Computed values

HSE06 run on triclinic Sn2GeSi9 [P1, no. 1], point defect In_Sn (next to 2 Ge and 2 Si), 1/4 substitution (remark: doubtful) finished: substitution energy = 0.52 eV
r2SCAN run on orthorhombic La2Ru3CoGa4 [C222, no. 21], point defect Cu_Ru (site 2 of 3), 1/9 substitution finished: substitution energy = -0.15 eV
LDA run on tetragonal CoAl5 [I4/mcm, no. 140], point defect Cu_Co, 1/4 substitution (remark: doubtful: it includes the strain energy of another functional's geometry) finished: substitution energy = 1.40 eV
SCAN+rVV10 run on NaCl-type MgSe, point defect Ir_Mg, 1/16 substitution finished: substitution energy = 4.99 eV